Simulation summary

We ran r2SCAN+rVV10 on InSbTe2 (space group P2_1/m) and found that its width of hyperbolic range is 0.86 eV and its mean interband ε2 from 800 to 2500 nm is 71. When Ba2PtCu6Ga (space group R-3m) is calculated with DFT-r2SCAN, the width of hyperbolic range is 0.00 eV and the mean interband ε2 from 800 to 2500 nm is 32. We ran DFT-r2SCAN on Hf2Ni (space group C2/m) and found that its width of hyperbolic range is 0.00 eV and its mean interband ε2 from 800 to 2500 nm is 40. We ran r2SCAN+rVV10 on La4TeSeS2 (space group P2/m) and found that its width of hyperbolic range is 0.08 eV and its mean interband ε2 from 800 to 2500 nm is 29. We ran DFT-r2SCAN on S phase (MgCuAl2) and found that its width of hyperbolic range is 0.00 eV and its mean interband ε2 from 800 to 2500 nm is 32. When Sr2Ni2Ag (space group Immm) is calculated with DFT-r2SCAN, the width of hyperbolic range is 0.00 eV and the mean interband ε2 from 800 to 2500 nm is 24. We ran DFT-r2SCAN on CaPt2Al3 (space group C2/m) and found that its width of hyperbolic range is 0.00 eV and its mean interband ε2 from 800 to 2500 nm is 52. We ran DFT-r2SCAN on Ca2Zn5In (space group Cmcm) and found that its width of hyperbolic range is 0.00 eV and its mean interband ε2 from 800 to 2500 nm is 49. When ZrNi4Al3 (space group R-3m) is calculated with DFT-r2SCAN, the width of hyperbolic range is 0.00 eV and the mean interband ε2 from 800 to 2500 nm is 38. When Sr2NiCu3Sn4 (space group P-4m2) is calculated with DFT-r2SCAN, the width of hyperbolic range is 0.00 eV and the mean interband ε2 from 800 to 2500 nm is 32. We ran DFT-r2SCAN on Mg2Cu2Al (space group Immm) and found that its width of hyperbolic range is 0.00 eV and its mean interband ε2 from 800 to 2500 nm is 41. When Ba2In4Ga3Ge (space group P-4m2) is calculated with DFT-r2SCAN, the width of hyperbolic range is 0.00 eV and the mean interband ε2 from 800 to 2500 nm is 30. When PtGeSi (space group P2_1/c) is calculated with DFT-r2SCAN, the width of hyperbolic range is 0.00 eV and the mean interband ε2 from 800 to 2500 nm is 37. When BaAg3Te3 (space group P6_3/m) is calculated with r2SCAN+rVV10, the width of hyperbolic range is 0.00 eV and the mean interband ε2 from 800 to 2500 nm is 7.2. When La3Ga8Al3 (space group Immm) is calculated with DFT-r2SCAN, the width of hyperbolic range is 0.00 eV and the mean interband ε2 from 800 to 2500 nm is 62. We ran r2SCAN+rVV10 on NiPdTe6 (space group R-3) and found that its width of hyperbolic range is 0.00 eV and its mean interband ε2 from 800 to 2500 nm is 70. We ran DFT-r2SCAN on V6FeRh (space group Cmmm) and found that its width of hyperbolic range is 0.00 eV and its mean interband ε2 from 800 to 2500 nm is 63. We ran DFT-r2SCAN on BaAg2Sn2 (space group P4/nmm) and found that its width of hyperbolic range is 0.00 eV and its mean interband ε2 from 800 to 2500 nm is 24. We ran DFT-r2SCAN on BaSrLa2Ir (space group P4/mmm) and found that its width of hyperbolic range is 0.00 eV and its mean interband ε2 from 800 to 2500 nm is 27. We ran DFT-r2SCAN on Sr3Ni6As2P4 (space group Immm) and found that its width of hyperbolic range is 0.00 eV and its mean interband ε2 from 800 to 2500 nm is 25. We ran DFT-r2SCAN on Y3Ag2Zn (space group P4/mmm) and found that its width of hyperbolic range is 0.00 eV and its mean interband ε2 from 800 to 2500 nm is 35. When Sc8Ge3SbTe4 (space group R-3m) is calculated with DFT-r2SCAN, the width of hyperbolic range is 0.00 eV and the mean interband ε2 from 800 to 2500 nm is 8.8. We ran DFT-r2SCAN on Mg2PdBi (space group P4/mmm) and found that its width of hyperbolic range is 0.00 eV and its mean interband ε2 from 800 to 2500 nm is 50. We ran DFT-r2SCAN on AgGa5Bi (space group P4/mmm) and found that its width of hyperbolic range is 0.00 eV and its mean interband ε2 from 800 to 2500 nm is 76.